Calculated properties

With DFT-r2SCAN, we obtain for a Ga atom (bonded to 5 O; 3.26 Å from the defect) at interstitial H (charge -1; as a hydroxyl; nearest metals Ga at 2.5 Å, Ga at 2.6 Å, In at 2.9 Å, In at 3.1 Å and Ga at 3.3 Å) in amorphous In-Ga oxide (In:Ga = 1:2) (remark: not checked against measurements; a learned potential made the glass; it may ionize in a larger cell; metals trap two of the electrons, and in HSE06 such forms are almost never as stable as charge +1; without the cell's charged background, about 0.2 eV higher per unit of positive charge; with the core hole its sign may differ) an initial-state Ga 1s binding-energy shift (relative to its element's mean in the defect-free film) of 0.33 eV and an initial-state Ga 1s binding-energy shift (relative to the same atom without the defect) of 0.14 eV.
Calculations on a Ga atom (bonded to 4 O; 2.53 Å from the defect) at interstitial H (charge +1; as a hydroxyl; nearest metals Ga at 2.5 Å, Ga at 2.6 Å, Ga at 2.6 Å, Ga at 2.7 Å and Ga at 3.3 Å) in amorphous ternary oxide containing gallium and zinc in a mole ratio of 5 to 1 with DFT-r2SCAN (remark: not checked against measurements; a learned potential made the glass; includes a lasting rearrangement of the glass; without the cell's charged background, about 0.2 eV higher per unit of positive charge; with the core hole its sign may differ) yield an initial-state Ga 1s binding-energy shift (relative to its element's mean in the defect-free film) of 0.26 eV and an initial-state Ga 1s binding-energy shift (relative to the same atom without the defect) of 0.45 eV.
Calculations on a Ga atom (neighbours O at 1.87, 1.88 and 1.90 Å; H at 1.55 Å; nearest metal Zn at 2.83 Å; 1.55 Å from the defect) at an O vacancy holding two H (charge 0; as two H on metals; the missing O was bonded to 3 Ga; nearest metals Ga at 2.1 Å, Ga at 2.3 Å, Ga at 2.9 Å, Zn at 3.0 Å and Ga at 3.2 Å) in amorphous In-Ga-Zn oxide (In:Ga:Zn = 1:4:1) with DFT-r2SCAN (remark: not checked against measurements; a learned potential made the glass; includes a lasting rearrangement of the glass; with the core hole its sign may differ) yield an initial-state Ga 1s binding-energy shift (relative to its element's mean in the defect-free film) of 0.00 eV and an initial-state Ga 1s binding-energy shift (relative to the same atom without the defect) of -0.14 eV.
Calculations on a Ga atom (with a share of the trapped electrons; neighbours O at 1.79, 1.97 and 1.99 Å; nearest metal Ga at 2.44 Å; 1.23 Å from the defect) at an O vacancy (charge 0; the missing O was bonded to 2 Ga and 1 Zn; nearest metals Ga at 1.2 Å, Ga at 1.5 Å, Zn at 2.7 Å, Ga at 3.5 Å and Zn at 3.6 Å) in amorphous Ga-Zn oxide (Ga:Zn = 2:1) with DFT-r2SCAN (remark: not checked against measurements; a learned potential made the glass; includes a lasting rearrangement of the glass; with the core hole its sign may differ) yield an initial-state Ga 1s binding-energy shift (relative to its element's mean in the defect-free film) of 0.07 eV and an initial-state Ga 1s binding-energy shift (relative to the same atom without the defect) of 0.14 eV.
Calculations on a Ga atom (bonded to 4 O; to 5 O without the defect; 2.35 Å from the defect) at an O vacancy (charge +2; the missing O was bonded to 1 In, 1 Ga and 1 Zn; nearest metals Ga at 2.4 Å, In at 2.5 Å, Zn at 2.6 Å, Ga at 2.8 Å and Zn at 3.3 Å) in underdense amorphous InGaZnO4 of density 5.24 g/cm³ with DFT-r2SCAN (remark: not checked against measurements; a learned potential made the glass; without the cell's charged background, about 0.2 eV higher per unit of positive charge; with the core hole its sign may differ) yield an initial-state Ga 1s binding-energy shift (relative to its element's mean in the defect-free film) of 0.16 eV and an initial-state Ga 1s binding-energy shift (relative to the same atom without the defect) of 0.25 eV.
With DFT-r2SCAN, we obtain for a Ga atom (bonded to 4 O; 3.89 Å from the defect) at interstitial H (charge +1; as a hydroxyl; nearest metals Ga at 2.5 Å, In at 2.7 Å, Zn at 2.8 Å, Ga at 3.1 Å and In at 3.1 Å) in amorphous In-Ga-Zn-O (In:Ga:Zn = 3:2:1) (remark: not checked against measurements; a learned potential made the glass; includes a lasting rearrangement of the glass; without the cell's charged background, about 0.2 eV higher per unit of positive charge; with the core hole its sign may differ) an initial-state Ga 1s binding-energy shift (relative to its element's mean in the defect-free film) of 0.24 eV and an initial-state Ga 1s binding-energy shift (relative to the same atom without the defect) of 0.02 eV.
Calculations on a Ga atom (bonded to 5 O; 3.79 Å from the defect) at an O vacancy (charge +2; the missing O was bonded to 1 In and 2 Ga; nearest metals Ga at 1.9 Å, In at 2.2 Å, Ga at 2.3 Å, Ga at 3.2 Å and Ga at 3.3 Å) in amorphous ternary oxide containing indium and gallium in a mole ratio of 1 to 5 with DFT-r2SCAN (remark: not checked against measurements; a learned potential made the glass; without the cell's charged background, about 0.2 eV higher per unit of positive charge; with the core hole its sign may differ) yield an initial-state Ga 1s binding-energy shift (relative to its element's mean in the defect-free film) of -0.28 eV and an initial-state Ga 1s binding-energy shift (relative to the same atom without the defect) of -0.04 eV.
With DFT-r2SCAN, we obtain for a Ga atom (bonded to 5 O; 2.85 Å from the defect) at interstitial H (charge -1; as H on metal; nearest metals Ga at 1.6 Å, Ga at 2.8 Å, Ga at 2.9 Å, Ga at 3.0 Å and Ga at 3.2 Å) in amorphous-phase Ga2O3 (remark: not checked against measurements; a learned potential made the glass; usually not the lowest form at this charge; without the cell's charged background, about 0.2 eV higher per unit of positive charge; with the core hole its sign may differ) an initial-state Ga 1s binding-energy shift (relative to its element's mean in the defect-free film) of -0.09 eV and an initial-state Ga 1s binding-energy shift (relative to the same atom without the defect) of -0.32 eV.